amorphous In₂O₃, In atom (bonded to 5 O; 3.42 Å from the defect) at an O vacancy (charge 0; the missing O was bonded to 4 In; nearest metals In at 1.7 Å, In at 2.0 Å, In at 2.3 Å, In at 2.7 Å and In at 3.4 Å) by LAK on r2SCAN geometries (remark: such values missed their lab check, which had only other elements; a learned potential made the glass) => C_Q(¹¹⁵In) 314 MHz
an N vacancy with added S near the interface of SiO2 on the polar faces of GaN, 1.3 Å into the GaN from interface 1, the Ga face, (0001), of GaN against SiO2 by HSE06 (remark: one site in one model; the defect moves or rebonds away from this site) => net magnetic moment (spin only) in charge state +1 0.00 μB, shortest interatomic distance from the S atom to a bonded neighbour, Ga, charge state +1 2.283 Å, intrinsic atomic orbital charge, S atom, q = +1 -0.15 e
the gas-phase dissociative electron attachment e⁻ + Nb(SiMe3)Cl4 → NbCl4 + SiMe3⁻ by B2GP-PLYP-D3(BJ)//ωB97X-D3(BJ) (remark: not checked against measurements) => 0 K thermochemical threshold energy 1.03 eV
a shorted capacitor of polar (Pca21) HfO2 (001) between W(110) electrodes, 8 cation planes thick, bcc W strained to fit the film, abrupt single-domain model, polarization counted from cubic fluorite, with 1/2 O removed for each outermost cation at its top interface, polarized toward the top interface by LDA on r2SCAN+rVV10 geometries (remark: not checked against measurements) => change in conduction band offset at the top electrode relative to the stoichiometric interface -0.78 eV
monoclinic gallium oxide, point defect Mo_Ga, on the Ga site with 6 O neighbours at a mean 2.00 Å, net spin 0 μB at charge +3 and 1 μB at charge +2, in a metastable form at charge +3 by HISS (remark: such values missed their lab check) => lattice relaxation energy in charge state +3, starting from the relaxed structure of charge state +2 1.19 eV, HR factor, q = +3, starting at the q = +2 geometry 32, effective phonon frequency ħΩ for charge state +3 in the +3/+2 configuration coordinate diagram 32 meV, lattice relaxation energy in charge state +2, starting from the relaxed structure of charge state +3 1.27 eV, HR factor, q = +2, starting at the q = +3 geometry 34, effective phonon frequency ħΩ for charge state +2 in the +3/+2 configuration coordinate diagram 32 meV
PtF₆ + CH₃CH₂OH → Pt(CH₃CH₂O)F₅ + HF (gas-phase protonolysis) by r2SCAN-D4//ωB97X-D3(BJ) (remark: the same calculation in ωB97M-V missed its lab check on activation energies; strong spin-orbit coupling is left out) => enthalpy of the transition state at 298 K relative to the separated reactants for step 1 of 2 on the triplet pathway -13.3 kJ mol⁻¹
zinc-blende boron phosphide, point defect Cᵢ by r2SCAN with HSE06 band edges (remark: a lower state may be missing; unreliable, as a larger cell changes the relaxation energy greatly) => Franck–Condon shift for hole capture at charge 0 0.22 eV
In-Ga-O in the amorphous phase (In:Ga at. ratio 2:1), O atom (bonded to 1 In and 2 Ga; 2.50 Å from the defect) at interstitial H (charge -1; as H on metal; nearest metals Ga at 1.7 Å, In at 2.2 Å, In at 2.8 Å, Ga at 2.9 Å and Ga at 3.1 Å) by HSE06 on r2SCAN geometries (remark: such values missed their lab check; a learned potential made the glass; the structure isn't a minimum in HSE06; usually not the lowest form at this charge) => C_Q (e²qQ/h) of ¹⁷O 4.48 MHz
O-deficient site (V_O) with added F close to the a-La₂O₃/a-SiO₂ interface, 2.4 Å into the amorphous La2O3 from interface 1 by TASK (remark: one site in one model; the glass itself may hold the carrier; includes a wider rearrangement of the stack; the same calculation in HSE06 missed its lab check) => (0/-1) charge transition level above the a-La₂O₃ VBM 4.31 eV
zinc-blende gallium arsenide, nearest-neighbor V_Ga–O_As pair, net spin 1 μB at charge -1 and 0 μB at charge -2 by HSE06 => configuration-coordinate difference ΔQ between the q = -1 and q = -2 equilibrium geometries 3.23 amu^½ Å, largest single-atom relaxation between charge states -1 and -2 0.21 Å
amorphous Ga-Zn oxide (Ga:Zn = 2:1), Ga atom (bonded to 4 O; 3.33 Å from the defect) at interstitial H (charge -1; as H on metal; nearest metals Ga at 1.6 Å, Zn at 2.5 Å, Zn at 3.0 Å, Zn at 3.1 Å and Zn at 3.2 Å) by r²SCAN (remark: such values missed their lab check; a learned potential made the glass; usually not the lowest form at this charge) => NQCC C_Q for Ga-71 -14.9 MHz, electric-field-gradient (EFG) asymmetry η 0.57
amorphous Ga-Zn oxide (Ga:Zn = 5:1), Zn atom (bonded to 5 O; to 6 O without the defect; 2.71 Å from the defect) at interstitial H (charge -1; as a hydroxyl; nearest metals Ga at 2.3 Å, Ga at 2.4 Å, Ga at 2.4 Å, Zn at 2.7 Å and Ga at 3.1 Å) by r²SCAN (remark: such values missed their lab check; a learned potential made the glass; metals trap two of the electrons; includes a lasting rearrangement of the glass) => C_Q(⁶⁷Zn) -13.8 MHz, electric-field-gradient (EFG) asymmetry η 0.64
Ge_i near the HfO₂/SiO₂/Si₀.₇₅Ge₀.₂₅(001) interface (Si₀.₇₅Ge₀.₂₅ strained to Si), 0.3 Å into the Si0.75Ge0.25 from interface 4, the lower (001) face of Si0.75Ge0.25 against SiO2, bonded to 3 Ge + 2 Si at charge +2, bonded to 1 Ge + 1 H + 1 Si at charge -1, Fermi level at the VBM of Si0.75Ge0.25, against Ge by HISS (remark: one site in one model; not checked against measurements) => defect formation energy E_f for q = +2 2.69 eV, defect formation energy E_f for q = +1 2.68 eV
intermetallic Ru₂Al₃ in I4/mmm, vacancy-assisted lanthanum migration, on Ru's site, paired with a vacancy of Ru by PBEsol on r2SCAN geometries (remark: not checked against measurements; activation energies built on it missed their lab check) => migration barrier within the (001) plane 3.96 eV, upper bound on the migration barrier for three-dimensional diffusion 8.19 eV, highest transition-state energy among the impurity hops, referenced to the ground-state impurity–vacancy complex 3.96 eV
amorphous In-Ga-Zn oxide (In:Ga:Zn = 4:2:3), O atom (bonded to 4 In; 3.73 Å from the defect) at an O vacancy holding one H (charge -1; as H on metal; the missing O was bonded to 1 In, 1 Ga and 2 Zn; nearest metals Zn at 1.6 Å, Ga at 1.7 Å, Zn at 2.0 Å, In at 2.6 Å and Zn at 3.2 Å) by HSE06 on r2SCAN geometries (remark: such values missed their lab check; a learned potential made the glass; it may ionize in a larger cell; metals trap two of the electrons, and in HSE06 such forms are almost never as stable as charge +1) => C_Q (e²qQ/h) of ¹⁷O 2.36 MHz
α-Al2O3 in R-3c, C on Al's site, net spin 1 μB at charge +2 and 0 μB at charge +1 by HSE06 (remark: from an extrapolated curve; such barriers missed their lab check, and real ones can be far lower) => classical hole capture barrier at charge +1 from the configuration coordinate diagram 0.09 eV, Marcus barrier height for hole trapping at the defect with charge +1 0.10 eV